DFT results

r²SCAN gives AgZnAsO4 (I-4) (+1.5% biaxial strain in the (001) plane) a static permittivity of 8.2.